Computed values

Crystal & Symmetry & System & Method & Remark & Result \\
\hline
hydroxylated wurtzite ZnO(0001), with 5.6 bridging OH per nm² & - & surface Zn atom (bonded to 3 O, and to N of the adsorbate; 1.3 Å below the adsorbate-free surface's top heavy atom; one of 3 alike) beside the adsorbed product of the step OH* + N2H4 → NHNH2* + H2O, coverage 0.92 per nm² & HSE06 ΔSCF on r²SCAN+rVV10 geometries & the slab has an unscreened polarization field; the slab's own field lowers the top's lines by roughly 0.2 eV against the substrate's; the product may have lower forms & core-level Zn 2p3/2 binding-energy shift (relative to the substrate's own line) 0.21 eV \\
beta-Ga$_2$O$_3$ & - & H–N complex ($\mathrm{H_{i}}$–$\mathrm{N_{O}}$), O site surrounded by 3 Ga atoms averaging 1.87 Å away, m$_{tot}$(q = +1) = 1 μB, m$_{tot}$(q = 0) = 0 μB, q = +1 not in its ground-state configuration & DD-r²SCAN & one charge is never the lowest (negative U); such values missed their lab check & effective phonon energy (charge +1, along the +1/0 configuration coordinate) 30 meV; relaxation energy (charge 0, from the geometry of charge +1) 1.95 eV; Huang Rhys factor (charge 0, from the geometry of charge +1) 43; effective phonon energy (charge 0, along the +1/0 configuration coordinate) 41 meV; emission width at 0 K (electron capture at charge +1) 0.62 eV \\
dissociation of Si$_3$H$_8$* into SiH$_3$SiH$_2$* and SiH$_3$* on the Si-terminated Mo$_3$Si(110) slab precovered by CO at 3.0 per nm² & - & A = 1.35 nm² & harmonic transition-state theory on RPBE//rev-vdW-DF2 & it may split as it lands & log10 of the forward rate constant in s⁻¹ (200 °C) 8.6; log10 of the forward rate constant in s⁻¹ (300 °C) 9.4; log10 of the forward rate constant in s⁻¹ (400 °C) 9.9 \\
wurtzite-type Al$_{0.75}$Sc$_{0.25}$N with zinc substituted on 8.33% and hafnium on 8.33% of the cation sites & - & zero stress, single Al$_{28}$Sc$_{12}$Hf$_4$Zn$_4$N$_{48}$ SQS, homogeneous polarization switching via the nonpolar h-BN-like phase & HSE06 on r²SCAN+rVV10 geometries & - & calculated band gap (at the transition state) 2.7 eV \\
the reaction Ni(tmeda)(CH3)Cl* + H* → Ni(tmeda)Cl* + CH4* on Al-terminated Ni2Al3(10-11) & - & tmeda: tetramethylethylenediamine & rev-vdW-DF2 & this method missed its lab check; a bond is so stretched that an adsorbate may be little more than its pieces; the barrier may be far too high, as the path may not begin at the reactant's lowest pose; only an estimate, as no saddle converged; further bonds break past the saddle & activation barrier from the separately adsorbed reactants 2.62 eV \\
Cr segregated at the Σ3 (111)[1$\bar{1}$0] symmetric tilt grain boundary in fcc Cu & - & one segregated atom for every 0.66 nm² of boundary & r²SCAN & not checked against measurements & free-surface segregation energy from a substitutional site in bulk Cu (negative if bound) (solute at its most stable site on either fracture surface) -0.11 eV \\
Ni & Fm-3m & in tension along [100], other stresses relaxed & r²SCAN & past the first instability in PBEsol & true tensile stress (at 30% tensile strain) 39.4 GPa; true tensile stress (at 32.5% tensile strain) 39.7 GPa; true tensile stress (at 35% tensile strain) 39.6 GPa; true tensile stress (at 37.5% tensile strain) 39.2 GPa; true tensile stress (at 40% tensile strain) 38.6 GPa \\
rutile TiO2 & P42/mnm & Rh on Ti's site, charge 0, spin 1/2, about C2h symmetry, nucleus: O with 2 Ti at 1.90 to 1.96 Å and 1 Rh at 2.00 Å, 2.0 Å from the atom with the most spin, mean of 2 alike & r²SCAN on HSE06 geometries & in a test radical the isotropic part was over 25% off the all-electron value & isotropic ¹⁷O hyperfine coupling a -2.53 MHz; axial ¹⁷O hyperfine coupling b (A∥ = a + 2b) -3.59 MHz \\
monoclinic ZrO2 & P21/c & Ni on Zr's site, net spin 2 μB at charge 0 and 1 μB at charge -1 & DD-r²SCAN & the same atoms are lower as another defect; the host also self-traps holes; from an extrapolated curve; such barriers missed their lab check, and real ones can be far lower & classical capture barrier from the configuration-coordinate curves (hole capture at charge -1) 0.00 eV; Marcus capture barrier (hole capture at charge -1) 0.00 eV \\
Si$_{0.5}$Ge$_{0.5}$(100), with OH on each dimer's Si and H on its Ge, on alternate sides of the row & - & band of the Ge-H stretch of GeH bonded to Ge and two Si (one mode per cell) at the reacting site after the step O-H* + MoO2Cl2 → O-MoO2Cl* + HCl, simulation cell of 1.2 nm² & r²SCAN+rVV10 & one random arrangement of the alloy; the product may have lower forms & harmonic wavenumber 2100 cm-1; anharmonic wavenumber (Morse estimate) 2022 cm-1; harmonic wavenumber with D in place of H 1495 cm-1 \\
ligand-transfer intermediate in the gas-phase reaction W(CH$_3$)$_6$ + AlH$_3$ → WH(CH$_3$)$_5$ + AlH$_2$(CH$_3$) & - & 2S+1 = 1, both reactant-side and product-side bonds present & ωB97M-V//ωB97X-D3(BJ) & not checked against measurements & enthalpy at 298 K relative to the separated reactants -114.9 kJ/mol \\
homogeneous gas reaction in which VCl4 and SiH2Cl2 swap ligands to yield VHCl3 and SiHCl3 & - & - & ωB97X-D3(BJ) & - & reaction entropy at 298 K and 1 bar 23.7 J/(mol K); zero-point contribution to the reaction enthalpy -4.2 kJ/mol \\
amorphous In-Ga-O with In:Ga = 3:1 & - & O atom (bonded to 4 In at 2.06 to 2.27 Å), quenched structure 5, no defects & HSE06 on r²SCAN geometries & such values missed their lab check; a learned potential made the glass & quadrupole coupling C_Q of ¹⁷O -1.76 MHz \\
bare monoclinic HfO2(001) & - & surface Hf atom (bonded to 6 O, and to F of the adsorbate; 1.0 Å below the adsorbate-free surface's top heavy atom; one of 2 alike) beside intact adsorbed MoF6, coverage 0.95 per nm² & r²SCAN ΔSCF on r²SCAN+rVV10 geometries & its lab check passed, but had no case like this; the surface is metastable, as it has a lower form; partly dissociated, with a bond stretched by over 18%; its calibration, in a metal, may not carry over; at best metastable, as a reacted form is lower; a bond of the surface opens; less sure for a transition metal in a compound & core-level Hf 4f7/2 binding energy (from the vacuum level of the adsorbate-free surface, calibrated to one measured line) 22.10 eV \\
rock salt ZnS with Mg on 50% of the cation sites & - & stress-free, one quasi-random Zn24Mg24S48 cell & LDA & the same calculation in r2SCAN+rVV10 missed its lab check & energy relative to the wurtzite phase 194.6 meV per formula unit \\
Ru & No. 194 & ordered alloy with Ca substituting for 1 of 16 Ru atoms, neutral Ru$_{15}$Ca supercell, space group P$\bar{6}$m2, uniaxial tension along [0001], all other stress components relaxed & r²SCAN & run without spin, though a magnetic state lies lower at the highest stress & volume change (at 1% tensile strain) 0.5 %; volume change (at 2.5% tensile strain) 1.3 %; volume change (at 5% tensile strain) 2.7 %; volume change (at 7.5% tensile strain) 4.2 %; volume change (at 10% tensile strain) 5.7 %; volume change (at 12.5% tensile strain) 7.2 % \\